Calculated properties

At the hybrid DFT (HSE06) level, BaLaCo2O5 in P4/mmm shows a theoretical energy gap of 0.00 eV.
At the BLYP level, AuCu5Sn6(11-20) in P-31m (3.6-Å-thick slab) (remark: doubtful: it includes the strain energy of another functional's geometry) shows a surface energy γ of 0.45 J/m².
At the DFT (r2SCAN) level, substitutional germanium on the aluminum site in strontium aluminum niobate in Fm-3m (site fraction 1/4) shows a substitutional energy of 5.68 eV.
At the MS-PBEl level, a neutral zinc vacancy in TiCoNiZn in F-43m (supercell size: 32 atoms) shows a DOS within ~0.4 eV of EF of 0.698 states/eV per atom.
According to r²SCAN+rVV10, SrPdSi in P213 (remark: doubtful: it includes the strain energy of another functional's geometry) has an E_form of -0.81 eV/atom.
At the PBEsol+DMFT level, a neutral phosphorus-on-boron antisite defect in LaCo2BP in I4mm (supercell size: 25 atoms) shows a maximum long-time d-shell magnetic moment in the paramagnetic phase of 0.153 Bohr magnetons and a largest equal-time local magnetic moment of any d shell of 1.401 Bohr magnetons.
At the HSE12 level, WTiO4(110) in I41md (9.5-Å-thick slab) shows a theoretical energy gap of 0.00 eV.
At the DFT (PBEsol) level, a neutral copper vacancy in Cu6CrO8 in Fm-3m (supercell size: 30 atoms) shows a mean radial displacement of the defect's first coordination shell (positive outward) of 0.122 angstrom and a maximum displacement of a host atom from its unrelaxed position of 0.132 angstrom.
According to PET-OMAD-S (machine-learned potential), the (001) surface of Cu8Sn in I4/mmm (3.7 Å film) has a surface energy γ of 1.50 J/m².
At the LAK level, TlHgInBr6 in P312 shows a hole effective mass mh* harmonically averaged over directions of 0.845 m0.
At the SCAN level, tungsten sulfoselenide in C2/m (remark: doubtful: it includes the strain energy of another functional's geometry) shows a mixing enthalpy with respect to P63/mmc WSe2 and P63/mmc WS2 of -0.951 meV/atom.
According to DFT (PBEsol), SrSnSeS in Cm has an E_form of -1.29 eV/atom.
At the r²SCAN+rVV10 level, substitutional indium on the manganese site in Sr2MnS2F2 in P-4m2 (site fraction 1/4) shows a net μ_spin per cell of 4.074 Bohr magnetons and a maximum local spin moment of 4.281 Bohr magnetons.
According to optPBE-vdW, the (001) surface of RbMnO4 in Pnma (3.8 Å film) (remark: doubtful: it includes the strain energy of another functional's geometry) has a surface energy γ of 0.23 J/m².
According to hybrid DFT (HSE06), a neutral oxygen vacancy (site 4 of 4) in MgMn2P2O8F2 in P-1 (supercell size: 30 atoms) has a theoretical largest spacing between adjacent energy levels near the Fermi level of 1.546 eV, a theoretical HOMO-LUMO gap of 1.546 eV, a net μ_spin per cell of 0.000 Bohr magnetons and a maximum local spin moment of 3.710 Bohr magnetons.
At the hybrid DFT (HSE06) level, Mg4La2PtAg(010) in Amm2 (11.0-Å-thick slab) shows a DOS within ~0.2 eV of EF of 0.565 states/eV per atom.
At the hybrid DFT (HSE06) level, Mg2TiAu3 in P4/mmm (remark: doubtful: it includes the strain energy of another functional's geometry) shows an E_form of -0.53 eV/atom.
According to HSE12s, TmZnSn2 in P4/nmm has a DOS within ~0.2 eV of EF of 0.376 states/eV per atom, a spin polarisation near the Fermi level of -0.64 % and a maximum local spin moment of 1.065 Bohr magnetons.
According to DFT (LDA), a neutral aluminum-on-arsenic antisite defect in ordered AlP0.5As0.5 in Pca21 (supercell size: 32 atoms) has a theoretical HOMO-LUMO gap of 0.196 eV.
At the SevenNet-l3i5 (machine-learned potential) level, Cd2HgS2Te(100) in I-4m2 (4.3-Å-thick slab) shows a surface energy γ of 0.15 J/m².
According to PET-MAD-S 1.6 (machine-learned potential), the (101) surface of Nb2Pd in I4/mcm (9.9 Å film) has a surface energy γ of 2.23 J/m².
According to r²SCAN+SOC, Ba2Cu2Cd2S5(100) in C2/m (6.6-Å-thick slab) has an electron affinity of 2.04 eV.
According to DFT (r2SCAN), Cd2Sn2PSb3 in C2 has an average nearest-neighbor distance around Sn (CN = 4) of 2.762 angstrom.
At the hybrid DFT (HSE06) level, HfNbPd(100) in P4/nmm (6.8-Å-thick slab) shows a theoretical energy gap of 0.00 eV.